Task: estimate the DFT (PBEsol) result for a neutral Pb vacancy in galena (PbS) (Fm-3m) (32-atom cell).
Answer: mean outward relaxation of the nearest neighbours around the defect 0.054 Å and largest atomic shift in the host crystal 0.075 Å

Q: What does DFT (PBE) give for a neutral Cd vacancy in CdZn<sub>2</sub>O<sub>3</sub> (P3m1) (24-atom supercell)?
A: The mean outward relaxation of the nearest neighbours around the defect is 0.075 Å and the largest atomic shift in the host crystal is 0.163 Å.

Q: What does DFT (PBEsol) give for a neutral Sn antisite on the Ge site in ordered Ge<sub>0.5</sub>SiSn<sub>0.5</sub>C (P3m1) (24-atom supercell)?
A: The mean outward relaxation of the nearest neighbours around the defect is 0.133 Å and the largest atomic shift in the host crystal is 0.155 Å.

Task: estimate the DFT (r2SCAN) result for a neutral Se antisite on the S site (site 3 of 3) in ordered In<sub>2</sub>S<sub>2.5</sub>Se<sub>0.5</sub> (C2) (40-atom supercell).
Answer: mean outward relaxation of the nearest neighbours around the defect 0.068 Å and largest atomic shift in the host crystal 0.104 Å

Q: What does DFT (PBEsol) give for a neutral Si vacancy (site 6 of 10) in Ge<sub>2</sub>Si<sub>5</sub> (Cm) (42-atom supercell)?
A: The mean outward relaxation of the nearest neighbours around the defect is -0.427 Å and the largest atomic shift in the host crystal is 0.681 Å.

Q: What does DFT (PBEsol) give for a neutral Cd vacancy in ordered Cd<sub>0.5</sub>Zn<sub>0.5</sub>O (P-4m2) ((001) biaxial strain ε = -2.4% (indexed on the ordered crystal's axes), 32 atoms per cell)?
A: The mean outward relaxation of the nearest neighbours around the defect is 0.063 Å and the largest atomic shift in the host crystal is 0.292 Å.

Task: estimate the DFT (PBEsol) result for a neutral O vacancy (site 1 of 2) in NbO<sub>2</sub> (I4<sub>1</sub>/a) (24-atom supercell).
Answer: mean outward relaxation of the nearest neighbours around the defect -0.048 Å and largest atomic shift in the host crystal 0.244 Å

Task: estimate the DFT (PBEsol) result for a neutral Ba vacancy in BaMn<sub>2</sub>As<sub>2</sub> (I4/mmm) (25-atom supercell).
Answer: mean outward relaxation of the nearest neighbours around the defect -0.030 Å and largest atomic shift in the host crystal 0.173 Å

Task: estimate the DFT (PBE) result for neutral antisite La on the Rb sublattice (La_Rb) in LaRbS2 (R-3m) ((0001)-oriented, in-plane biaxial strain of -2%, supercell size 28 atoms).
Answer: mean outward relaxation of the nearest neighbours around the defect -0.280 Å and largest atomic shift in the host crystal 0.289 Å

Task: estimate the DFT (PBEsol) result for a neutral Ta antisite on the Fe site in TaFe<sub>2</sub> (Fd-3m) (24-atom supercell).
Answer: mean outward relaxation of the nearest neighbours around the defect 0.057 Å and largest atomic shift in the host crystal 0.077 Å

Task: estimate the DFT (PBE) result for a neutral O vacancy (site 2 of 3) in TiSi<sub>3</sub>O<sub>8</sub> (C2/m) (36-atom supercell).
Answer: mean outward relaxation of the nearest neighbours around the defect -0.025 Å and largest atomic shift in the host crystal 0.070 Å

Q: What does DFT (PBEsol) give for a neutral O vacancy (site 1 of 3) in BaSrTiO<sub>4</sub> (I4mm) (35-atom supercell)?
A: The mean outward relaxation of the nearest neighbours around the defect is 0.192 Å and the largest atomic shift in the host crystal is 0.192 Å.